Formula; Space group; System; Method; Remark; Result
PbVNAs; P3m1; -; PET-OMat-S (machine-learned potential); -; min. optical phonon freq. at Γ (imag. as negative) 22.73 cm-1
WTeO6; Pmma, orthorhombic; -; MACE-MPA-0 (machine-learned potential); -; min. optical phonon freq. at Γ (imag. as negative) -130.3 cm-1
ZrSiO4; F-43m; -1.5% biaxial strain in the (110) plane, other dimensions held; LDA; -; min. optical phonon freq. at Γ (imag. as negative) -109.7 cm-1
RbMg2AsSe; I-4m2, tetragonal; under biaxial strain of -1.5% in the (001) plane, other dimensions fixed; PBEsol+D3; -; min. optical phonon freq. at Γ (imag. as negative) 42.99 cm-1
Hg2SSe; Cm; -; PET-MAD-S 1.6 (machine-learned potential); -; min. optical phonon freq. at Γ (imag. as negative) 18.56 cm-1
titanium monosilicide; Cmmm, orthorhombic; under biaxial strain of +3% in the (001) plane, other dimensions fixed; LDA; -; min. optical phonon freq. at Γ (imag. as negative) 125.3 cm-1
Sc3Al5N8; Pm; -; r²SCAN; -; "min. optical phonon freq. at Γ (imag. as negative) 138.6 cm-1; average ε_∞ 5.082; long-wavelength refractive index n_∞ averaged over polarisation directions 2.254"
Al3AsSb2; Imm2; -; RPBE; -; min. optical phonon freq. at Γ (imag. as negative) 69.06 cm-1
palladium(II) selenide; P63/mmc, hexagonal; -; PET-MAD-S 1.6 (machine-learned potential); -; min. optical phonon freq. at Γ (imag. as negative) 82.82 cm-1
ordered Mg2Si0.5Ge0.5; R-3m, rhombohedral; -; LDA; doubtful; min. optical phonon freq. at Γ (imag. as negative) 92.73 cm-1
Li2PbPAs; P4mm, tetragonal; -; PET-OMAD-S (machine-learned potential); -; min. optical phonon freq. at Γ (imag. as negative) 52.13 cm-1
CuO; P42/mmc; +2% uniaxial strain along [110]; PET-MAD-S 1.6 (machine-learned potential); -; min. optical phonon freq. at Γ (imag. as negative) 169.5 cm-1
YNb; P-6m2, hexagonal; -; PET-OMAD-S (machine-learned potential); -; min. optical phonon freq. at Γ (imag. as negative) 65.12 cm-1
GaBAsSb; P3m1, trigonal; -; AM05; -; min. optical phonon freq. at Γ (imag. as negative) 33.51 cm-1
YGaN2; P4/mmm, tetragonal; -; PBE; -; min. optical phonon freq. at Γ (imag. as negative) -256.9 cm-1
CsCl-type LiAg; Pm-3m, cubic; +2% strain applied along the [110] axis; PBE; -; min. optical phonon freq. at Γ (imag. as negative) 303.0 cm-1